{"compound": "AgCoO2", "space_group": "P63/mmc, no. 194", "method": "GW (G0W0 from r²SCAN)", "calculated Eg^dir [eV]": 1.84, "calculated energy gap including spin-orbit interaction [eV]": 1.68, "calculated lowest direct energy gap with spin–orbit effects [eV]": 1.84}
{"compound": "La2SiO5(100) (P21/c) covered by Cd2GeAs4(001) (Pnma)", "method": "r²SCAN+rVV10 with HSE06 band edges", "valence band offset (film relative to the substrate) [eV]": 2.48, "conduction band offset (film relative to the substrate) [eV]": -3.03}
{"compound": "Ba6RhSe2I3", "space_group": "C2/m, no. 12", "method": "r²SCAN+rVV10", "total magnetic moment per atom [μB/atom]": 0.00}
{"compound": "FrAg2AuS2", "space_group": "C2/m, no. 12", "method": "r²SCAN+rVV10", "zz component of the Au electric-field-gradient tensor in its principal axis system [×10²¹ V/m²]": -50.2, "asymmetry parameter of the electric field gradient at Au": 0.07}
{"compound": "FePt5Ag2", "space_group": "I4/mmm, no. 139", "method": "r²SCAN+SOC", "Fe orbital magnetic moment (spin quantization axis along c) [Bohr magnetons]": 0.052, "orbital magnetic moment of iron with spins along [110] [Bohr magnetons]": 0.057}
{"compound": "Zr8Co3Au", "space_group": "C222, no. 21", "system": "Mössbauer hyperfine parameters of 197Au", "method": "DFT-r2SCAN", "quadrupolar splitting for Au [mm/s]": 0.98, "zz component of the Au electric-field-gradient tensor in its principal axis system [×10²¹ V/m²]": 8.02, "asymmetry parameter of the electric field gradient at Au": 0.98}
{"compound": "Fr3IrF6", "space_group": "C2/m, no. 12", "system": "Mössbauer hyperfine parameters of 193Ir", "method": "DFT-r2SCAN", "quadrupolar splitting for Ir [mm/s]": -0.11, "zz component of the Ir electric-field-gradient tensor in its principal axis system [×10²¹ V/m²]": -0.70, "asymmetry parameter of the electric field gradient at Ir": 0.31}
{"compound": "Hf8C3N4", "space_group": "C2/m, no. 12", "method": "DFT-r2SCAN", "width of the energy range where the principal components of Re ε differ in sign [eV]": 0.00}